First-principles data

Compound	Case	Theory	Remark	Result
pristine copper (111) substrate	surface Cu atom (bonded to 9 Cu, and to C and Co of the adsorbate; 0.1 Å above the adsorbate-free surface's top heavy atom; one of 5 alike) beside intact adsorbed dicobalt hexacarbonyl tert-butylacetylene, coverage 0.67 per nm²	r2SCAN ΔSCF on r2SCAN+rVV10 geometries	its lab check passed, but had no case like this; partly dissociated, with a bond stretched by over 18%	Cu 2p3/2 BE (vs. EF, one-point calibration to experiment) 932.94 eV; Cu 2p3/2 relative binding energy (substrate line set to zero) 0.14 eV; initial-state contribution to the Cu 2p3/2 core-level shift relative to the substrate peak 0.19 eV; final-state (screening) contribution to the Cu 2p3/2 binding energy shift from the substrate line -0.05 eV
bare Cu2O(111)	surface Cu atom (bonded to H and O; 0.9 Å below the adsorbate-free surface's top heavy atom) beside reacted SiH2(NEt2)2 (split into C8H21N2Si (on Cu and O) and H (on Cu)), coverage 0.81 per nm²	PBEsol ΔSCF on r2SCAN+rVV10 geometries	its lab check passed, but had no case like this; another termination may be more stable; the surface is metastable, as it has a lower form; includes a rearrangement of the slab; its calibration, in a metal, may not carry over; other products may be lower; less sure for a transition metal in a compound	Cu 2p3/2 binding energy (referenced to the vacuum level of the adsorbate-free surface, calibrated to one measured line) 937.86 eV